DFT results

formula  symmetry  system  functional  remark  result
Cs2ZrO3  Cmcm  neutral cesium monovacancy (V_Cs), 36 atoms per supercell, pure elements as reference  DFT-PBEsol  -  defect formation enthalpy ΔHf 3.52 eV
CrSbS3  Pnma  (001) surface, 18.8 Å film  mBEEF  doubtful: it includes the strain energy of another functional's geometry  specific surface energy 0.08 J/m2
ZrMo4  I4/m  (100) facet, 10.7-Å-thick slab  HSEsol  -  E_vac − EF 4.39 eV
SbSe2  C2/m  -  rVV10  -  mean atomic volume 28.5 Å^3/atom
Sr8Si3GeO16  P1  -  DFT-HSE06  -  mean atomic volume 14.3 Å^3/atom
Pt5Cu  P4/mmm  (110) facet, 5.8-Å-thick slab  DFT (LDA)  -  calculated band gap 0.00 eV
TlFeBr3  Pnma  (010) surface, 3.8 Å film  HISS  -  calculated band gap 4.24 eV
HfNi2Te3  C2/m  (001) facet, 14.2-Å-thick slab  MACE-MPA-0 (machine-learned potential)  -  specific surface energy 0.37 J/m2